Computed values

hybrid DFT (HSE06) predicts that Sr₂ZnCoO₄ (#152) has an energy of formation of -2.12 eV per atom.
DFT (r2SCAN) predicts that ClF3 (P21/c) has an energy of formation of -0.67 eV per atom.
HSEsol gives CsAl(PO₄)F (#143) an energy of formation of -2.87 eV per atom.
DFT (r2SCAN) predicts that PtBe₂B₂ (#41) has a bulk modulus of 218 GPa.
r²SCAN+DMFT at 600 K with a fixed double counting, paramagnetic gives Ti3Mn4Ru2Ge3 (I4/mmm) (double counting: fixed, bands: r2scan, kelvin: 600) a paramagnet's gap by DMFT of 0.0 eV, a paramagnet's largest lasting local moment along one axis by DMFT of 0.96 μB and a largest instantaneous local moment along one axis by DMFT of 2.16 μB.
r²SCAN+rVV10 gives NbAl₂C₃ (#166) a net moment of 0.00 μB per atom.
r²SCAN+U gives MgMo2O4 (Fd-3m) a bulk modulus of 158 GPa.
r²SCAN+rVV10 gives V₃AlBi (#160) an energy of formation of -0.16 eV per atom.
DFT (r2SCAN) gives ZrIrB2 (Pnma) a shear modulus of 104 GPa and a Young's modulus of 274 GPa.
the RPA on formation and cohesion (on r²SCAN's orbitals) gives LiZn₂ScS₄ (#156) a formation energy by the RPA of -1.49 eV per atom and a cohesive energy by the RPA of 3.81 eV per atom.
DFT (r2SCAN) gives FePdTe2 (Pc) an energy of formation of -0.14 eV per atom.
DFT (r2SCAN) predicts that YCoNi₄ (#216) has a net moment of 0.57 μB per atom.
DFT (r2SCAN) predicts that AgTiNbO₅ (#14) has a calculated band gap of 2.09 eV.
r²SCAN+rVV10 predicts that MgAgSb (#120) has an energy of formation of -0.26 eV per atom.
r²SCAN+U predicts that NaMoO₂ (#166) has a largest atomic moment of 1.76 μB, a magnetisation of 0.00 T and a lead of parallel spins over the best other order of -121 meV per magnetic atom.
r²SCAN+rVV10 gives GaCl₂F (#2) an energy of formation of -1.87 eV per atom.